film of BeY on Al2O3 by DFT (r2SCAN) (remark: a learned potential made the glass; this method failed a lab check: effective work function on HfO₂) → effective work function (EWF) 3.43 eV
film of CuTa on ZrO2 by DFT (r2SCAN) (remark: a learned potential made the glass; this method failed a lab check: effective work function on HfO₂) → effective work function (EWF) 3.97 eV
film of BiHf on ZrO2 by DFT (r2SCAN) (remark: a learned potential made the glass; this method failed a lab check: effective work function on HfO₂) → effective work function (EWF) 3.65 eV
film of Hf3Lu on SiO2 by DFT (r2SCAN) (remark: a learned potential made the glass) → effective work function (EWF) 3.41 eV, metal work function after separation from the dielectric 3.01 eV, unrelaxed W_sep 3.26 J/m²
film of Ti3Sc on Al2O3 by DFT (r2SCAN) (remark: a learned potential made the glass; this method failed a lab check: effective work function on HfO₂) → effective work function (EWF) 3.59 eV
Re3W on amorphous Al2O3 by DFT (r2SCAN) (remark: a learned potential made the glass; this method failed a lab check: effective work function on HfO₂) → effective work function (EWF) 4.15 eV
PtSn on amorphous HfO2 by DFT (r2SCAN) (remark: a learned potential made the glass; this method failed a lab check: effective work function on HfO₂) → effective work function (EWF) 4.43 eV
film of In3Au on HfO2 by DFT (r2SCAN) (remark: a learned potential made the glass; this method failed a lab check: effective work function on HfO₂) → effective work function (EWF) 4.00 eV
film of CdLu on Al2O3 by DFT (r2SCAN) (remark: a learned potential made the glass; this method failed a lab check: effective work function on HfO₂) → effective work function (EWF) 3.43 eV
film of Hf3In on Al2O3 by DFT (r2SCAN) (remark: a learned potential made the glass; this method failed a lab check: effective work function on HfO₂) → effective work function (EWF) 3.88 eV
MgMo on amorphous HfO2 by DFT (r2SCAN) (remark: a learned potential made the glass; this method failed a lab check: effective work function on HfO₂) → effective work function (EWF) 3.33 eV
Ba on amorphous ZrO2 by DFT (r2SCAN) (remark: a learned potential made the glass; this method failed a lab check: effective work function on HfO₂) → effective work function (EWF) 3.59 eV
Sr3Ni on amorphous SiO2 by DFT (r2SCAN) (remark: a learned potential made the glass) → effective work function (EWF) 2.85 eV, metal work function after separation from the dielectric 2.50 eV
film of Y on HfSiO4 by DFT (r2SCAN) (remark: a learned potential made the glass; this method failed a lab check: effective work function on HfO₂) → effective work function (EWF) 3.68 eV
film of Au3Mg on HfO2 by DFT (r2SCAN) (remark: a learned potential made the glass; this method failed a lab check: effective work function on HfO₂) → effective work function (EWF) 3.96 eV
film of NbTl on Al2O3 by DFT (r2SCAN) (remark: a learned potential made the glass; this method failed a lab check: effective work function on HfO₂) → effective work function (EWF) 4.29 eV
film of Y3Au on HfO2 by DFT (r2SCAN) (remark: a learned potential made the glass; this method failed a lab check: effective work function on HfO₂) → effective work function (EWF) 3.23 eV
Cr3Ca on amorphous ZrO2 by DFT (r2SCAN) (remark: a learned potential made the glass; this method failed a lab check: effective work function on HfO₂) → effective work function (EWF) 3.55 eV
film of Ir3Nb on ZrO2 by DFT (r2SCAN) (remark: a learned potential made the glass; this method failed a lab check: effective work function on HfO₂) → effective work function (EWF) 4.51 eV
film of Zr3Mn on HfO2 by DFT (r2SCAN) (remark: a learned potential made the glass; this method failed a lab check: effective work function on HfO₂) → effective work function (EWF) 3.58 eV
film of Al3Mo on SiO2 by DFT (r2SCAN) (remark: a learned potential made the glass) → effective work function (EWF) 3.94 eV, metal work function after separation from the dielectric 4.21 eV, unrelaxed W_sep 0.557 J/m²
In3Ru on amorphous ZrO2 by DFT (r2SCAN) (remark: a learned potential made the glass; this method failed a lab check: effective work function on HfO₂) → effective work function (EWF) 3.96 eV
film of OsRh on Al2O3 by DFT (r2SCAN) (remark: a learned potential made the glass; this method failed a lab check: effective work function on HfO₂) → effective work function (EWF) 4.62 eV
film of BeHf on HfO2 by DFT (r2SCAN) (remark: a learned potential made the glass; this method failed a lab check: effective work function on HfO₂) → effective work function (EWF) 3.51 eV